Computed values

the tin silicide Sn3Si13 (Pm) was studied in r²SCAN, where its lattice constant a equals 6.918 Å, its lattice constant b equals 3.976 Å and its lattice constant c equals 13.13 Å.
The (010) facet of titanium molybdenum cobalt silicide Ti3MoCo2Si3 (Amm2) (t_film = 21.5 Å) was studied in GGA-PBEsol, where its work function equals 4.16 eV.